Computed values

crystal  space group  case  method  result
Sc3AgGa2  P-3m1  (0001) surface  r²SCAN  surface formation energy 1.3 J m-2
KCuThS₃  Cmcm, no. 63  -  r²SCAN  density ρ 4.75 g/cm3; signed distance to the hull of all other phases (positive above) -28 meV atom⁻¹; cohesive energy (E_coh) 4.94 eV atom⁻¹
MoSi2-type FeAl₂  -  -  r²SCAN  largest local moment 0.91 μ_B; saturation magnetic polarisation J_s 0.00 T; magnitude of the spin polarisation P at the Fermi energy 0.00 %; FM stabilisation energy against the most favourable competing order -18 meV per magnetic atom
Sc₂BC₂  I4/mmm, no. 139  -  r²SCAN  shear elastic modulus 78 GPa; elastic modulus (E) 199 GPa
FeVMoO₇  P-1, no. 2  -  r²SCAN+U  density ρ 3.63 g/cm3; signed distance to the hull of all other phases (positive above) 7 meV atom⁻¹
Zr₅S₂  C2/c, no. 15  -  r²SCAN  bulk modulus 125 GPa
LaTeCl  P4/nmm  (211) surface  r²SCAN+rVV10  ionization potential (IP) 5.0 eV
NaCaBe₂(BO₃)₂F  Cc, no. 9  -  r²SCANh  formation energy from the elements -3.0 eV atom⁻¹
BaLa₂O₂  I4/mmm, no. 139  -  r²SCAN  largest local moment 0.24 μ_B; saturation magnetic polarisation J_s 0.00 T; magnitude of the spin polarisation P at the Fermi energy 0.00 %; FM stabilisation energy against the most favourable competing order -7 meV per magnetic atom
Zr₅Si₃N  P6₃/mcm, no. 193  -  r²SCAN with the coupling to phonons  Sommerfeld constant from r2SCAN with any spin-orbit coupling correction included 9.92 mJ/(mol K²)
Fe₁₃Ga₃  Pm-3m, no. 221  -  r²SCAN  largest local moment 2.79 μ_B; saturation magnetic polarisation J_s 2.01 T; magnitude of the spin polarisation P at the Fermi energy 48 %; FM stabilisation energy against the most favourable competing order 111 meV per magnetic atom
Sc6N5  C2/m  -  r²SCAN with the coupling to phonons  Sommerfeld constant γ from r2SCAN 6.10 mJ/(mol K²)